Computed values

HSE06 gives Li2CdSi (F-43m) (on the lattice of Li2ZnSi) a theoretical smallest valence-to-conduction band gap at the same k-point of 1.502 eV. SevenNet-0 (machine-learned potential) predicts that HgAg2SiSe4 (Pmn21, no. 31) has a lowest ω_opt(Γ) (< 0 if imaginary) of 21.02 cm⁻¹. HISS gives Co3PdSiGe3 (Cm, no. 8) ((100) biaxial strain, ε = -2.4%) a N(E) within ~0.2 eV of EF of 0.209 states/eV per atom, a strain energy of 11.90 meV atom⁻¹ and an average in-plane stress (tensile positive) of -6.454 GPa. LAK gives Cu4La4As3P (Imm2, no. 44) a N(E) within ~0.4 eV of EF of 0.579 states/eV per atom. PBEsol predicts that Cs2RbTaOF5 (I4mm) has a V/N of 20.5 Å³ per atom. PBEsol gives Hg3Zn3Se5Te (P3m1, no. 156) a mass density of 6.897 g/cm^3, an average distance from each atom to its closest neighbor of 2.535 Å, a lattice constant a of 4.195 Å, a lattice constant c of 20.86 Å and an average of the 4 shortest interatomic distances from the Zn site of 2.517 Å. PET-OMat-S (machine-learned potential) predicts that MnFe4Pt3Pd4 (Pmmm) (remark: not the ground state) has a V/N of 14.4 Å³ per atom. r2SCAN gives LiLu2NbO6 (P21/c) (+0.8% biaxial strain in the (010) plane) (remark: doubtful) an orientationally averaged effective hole mass (harmonic average) of 2.341 m_e. HSE06 gives Bi2NdO4Cl (P4/mmm, no. 123) a maximum site-projected spin moment of 2.827 μB. HSE06 predicts that Ag7Ir (Fm-3m, no. 225) (with the lattice vectors of IrPd7) has a N(E) within ~0.2 eV of EF of 0.307 states/eV per atom. PBEsol predicts that LaPtAl (C2/m) has a V/N of 22.6 Å³ per atom. HISS gives InCuCo (I4mm, no. 107) a N(E) within ~0.2 eV of EF of 0.237 states/eV per atom, an average Fermi velocity of 9.610 10⁵ m/s, a shear modulus (VRH average) of 56.30 GPa, a Hill-averaged Young's modulus of 148.4 GPa, a stiffness matrix element C11 of 171.3 GPa and a stiffness matrix element C12 of 111.4 GPa.